[B1WC] rhombohedral Ga2Al3NP4 in R3m: calculated direct band gap = 1.174 eV
[DD-r2SCANH] tetragonal Ac2HfN2S2 in I4/mmm, uniaxial [001] strain of +3%, laterally clamped: calculated direct band gap = 2.204 eV
[PBEsol+D3(BJ)] rhombohedral Mg3Zn2STe4 in R3m, at the lattice parameters of Cd3Zn2STe4: calculated direct band gap = 0.847 eV
[HSE06] monoclinic Cu2ZnSiS4 in Pc, -4.5% biaxial strain in (001), no Poisson relaxation: calculated direct band gap = 3.252 eV, ΔE vs. the undeformed cell = 50.29 meV atom⁻¹, mean biaxial stress (tension positive) = -10.68 GPa [experiment: unstrained Cu2ZnSiS4 (wurtz-stannite, Pmn21): smallest direct gap 3.32 eV (300 K)]
[M06-2X] SrSnZr2O6 in R3, at 4 GPa: calculated direct band gap = 6.585 eV
[HSE06] Ru3OsTe4Se4 in C2/m, -0.75% uniaxial strain along [100]: calculated direct band gap = 0.958 eV
[M05-2X] orthorhombic Al4Se4TeS in Pmm2, +3% biaxial strain in (100), no Poisson relaxation: calculated direct band gap = 5.502 eV
[r²SCAN] trigonal ScInPbI6 in P312: calculated direct band gap = 2.244 eV
[HSE06] cubic PbSiO4 in F-43m: calculated direct band gap = 3.044 eV
[rVV10] trigonal FeGe2C6P6 in P-3, at the lattice parameters of FePb2C6P6: calculated direct band gap = 1.053 eV
[HSE06] wurtzstannite Cu2ZnSiSe4, +1% equibiaxial strain in (010): calculated direct band gap = 1.655 eV, ΔE vs. the undeformed cell = 1.488 meV atom⁻¹, mean biaxial stress (tension positive) = 1.168 GPa [experiment: unstrained Cu2ZnSiSe4 (wurtz-stannite, Pmn21): smallest direct gap 2.35 eV (300 K)]
[HSE06] rhombohedral BiOF in R-3m: calculated direct band gap = 4.517 eV [experiment: BiOF (P4/nmm): band gap 3.4 eV]